Simulation summary

DFT (PBEsol) run on SrTi2HfO6 in P4/mmm, #123 finished: heat of formation = -2.83 eV per atom